Simulation summary

zinc-blende GaAs (F-43m), O on As's site next to interstitial H, charge +1, spin 1/2, about Cs symmetry, nucleus: As with 4 Ga at 2.45 to 2.46 Å, 2.45 Å from the atom with the most spin by DD-PBE0 on HSE06 geometries (remark: this charge is never the stable one) -> quadrupole coupling eQVzz/h of ⁷⁵As 14.0 MHz, net spin on the atom (in its Voronoi cell) 0.044 electrons